First-principles data

Compound	Symmetry	Case	Theory	Remark	Highest-frequency Γ mode without LO–TO splitting [cm-1]
Cr2Mn	Cmcm, no. 63	(010) plane strained biaxially by -1.6%	DFT-PBEsol	without LO-TO splitting	342
ordered In0.5Ga0.5P0.5Sb0.5	P3m1, no. 156	-	SevenNet-l3i5 (machine-learned potential)	without LO-TO splitting	330
YPt2Al	P6_3/mmc, no. 194	-	DFT-PBEsol	without LO-TO splitting	303
HfNiCuIn	F-43m, no. 216	(001) plane strained biaxially by -2%	DFT-PBEsol	without LO-TO splitting	191
YGa4N5	I4/m, no. 87	-	DFT-r2SCAN	without LO-TO splitting	693
Ag2ZnSiS4	I-4, no. 82	+0.8% [110] uniaxial strain	DFT-r2SCAN	without LO-TO splitting	496
LuNbO4	F-43m	-	WC	without LO-TO splitting	969
MgC2	P4_2/mnm, no. 136	-	DFT (LDA)	without LO-TO splitting	1980
PdCu2In	P4/mmm, no. 123	-	DFT-PBEsol	without LO-TO splitting	215
CdHg3O4	Pm	+2% biaxial strain in the (010) plane	rVV10	without LO-TO splitting	510
BrCl	Cmcm, no. 63	(100) plane strained biaxially by +0.5%	rVV10	doubtful: it relaxed to a cell whose proportions differ from the given one's by over 8%; without LO-TO splitting	258
Al3PAsSb	Cm	at 0.5 GPa	DFT-r2SCAN	without LO-TO splitting	421